{"compound": "ScCu", "space_group": "Pm-3m", "system": "lattice fixed to that of ScAg", "method": "r²SCAN", "density of states within about 0.2 eV of the Fermi level [states/eV per atom]": 0.734, "mean Fermi velocity [10⁵ m/s]": 4.992, "shear modulus (Hill average) [GPa]": 28.73, "Young's modulus (Hill average) [GPa]": 71.19, "elastic constant C11 [GPa]": 79.46, "elastic constant C12 [GPa]": 28.45}
{"compound": "ZrTiSiGe", "space_group": "Pmmm", "method": "SCAN", "density of states within about 0.2 eV of the Fermi level [states/eV per atom]": 0.452, "mean Fermi velocity [10⁵ m/s]": 3.855}